DFT results

| compound | case | functional | remark | result |
|---|---|---|---|---|
| a 4-atom Pd cluster on Cu(111) | lowest form found, unreacted with the surface | DFT (PBEsol) | the same calculation in r2SCAN+rVV10 missed its lab check; a larger cell may hold a lower, longer shape | per-atom dissociation energy of the supported cluster into isolated adatoms 0.41 eV; detachment energy of one atom to an isolated adatom 0.65 eV; energy per atom above the bulk-metal reference 0.56 eV; average energy per atom needed to remove all atoms of the cluster from the surface to vacuum as free atoms 3.88 eV; energy to split into supported clusters of 2 and 2 atoms 0.84 eV |
| dissociation of adsorbed CH2C(O)CHC(CH2)O into adsorbed CH2C(O)CHC(CH)O and H on Mo(321) | - | r2SCAN+rVV10//rev-vdW-DF2 | the same calculation in rev-vdW-DF2 missed its lab check | activation barrier relative to the adsorbed reactant 0.46 eV |
| stack of orthorhombic Hf0.5Zr0.5O2 between TiN(111) electrodes with 5.6 more O per nm² | - | hybrid DFT (HSE06) | one small model of the interface; run without spin | ΔN_Bader/A of the electrode (positive for electrons gained) -10.01 per nm² |
| bond scission in adsorbed AlH(N(CH3)3) yielding the adsorbates AlH and N(CH3)3 on the Rh(111) facet | - | harmonic transition-state theory on optB88-vdW//rev-vdW-DF2 | the same calculation in rev-vdW-DF2 missed its lab check on barriers | 200 °C forward rate constant, log10(k/s⁻¹) 2.3; 300 °C forward rate constant, log10(k/s⁻¹) 4.3; 400 °C forward rate constant, log10(k/s⁻¹) 5.7; lg(k_rev/s⁻¹) at 300 °C, site-normalised, unit coverages 6.9 |
| clean Ru(0001) | ordered monolayer of the carboxylic acid C12H24O3 (R-COOH → RCOO* + ½ H2, R = 11-hydroxyundecyl), surface density 3.97 molecules per nm², 1 in each cell | rev-vdW-DF2 | - | number of tail bonds in the gauche conformation 0 per cell; average number of bonds anchoring the adsorbate to the surface 2 per molecule; mean bond length between adsorbate O and surface Ru 2.10 angstrom |
| model SiOCH: methylated a-SiO2, 2.8 Si-CH3 nm⁻², 1.4 OH nm⁻² | full inhibitor layer of HCOOH (bound by HCOOH + OH* → CHO2* + H2O), inhibitor coverage 1.4 nm⁻² (molecules), 1.45 nm² cell | ωB97M-V//r2SCAN+rVV10 | r2SCAN+rVV10 missed its lab check on layers' densities and losses; another form might fill its gaps; one patch of a glass that a learned potential made; the full layer is unfavourable at 200 °C and 100 Pa; the slab may have a lower form | reaction energy per molecule, averaged over the layer 0.25 eV; re-adsorption reaction energy of the least strongly bound molecule 0.47 eV |
| gas-phase reaction HfCp(NMe2)3 → Hf(NMe2)3 + Cp | - | a collision-limit estimate on ωB97M-V//PBE0-D3(BJ) | not checked against measurements | upper bound on log10(k∞/s⁻¹) at 200 °C -26.8; upper bound on log10(k∞/s⁻¹) at 300 °C -18.6; upper bound on log10(k∞/s⁻¹) at 400 °C -12.8 |
| sylvanite (AgAuTe4) | relaxed using the r2SCAN functional, b the shortest axis and c the longest | r2SCAN with spin–orbit coupling + Boltzmann transport with a constant relaxation time | the same calculation in r2SCAN missed its lab check on Hall coefficients for a constant mean free path; without dispersion, so weakly bound layers or chains may lie too far apart; its Fermi surface is small, so slight doping could change this greatly; it has a gap, or nearly one, in some functional, so may be no metal; so anisotropic that a polycrystal's value can lie far from the mean | direction-averaged ordinary low-field Hall coefficient RH at 295 K (negative for electrons) -39.5 ×10⁻¹⁰ m³/C |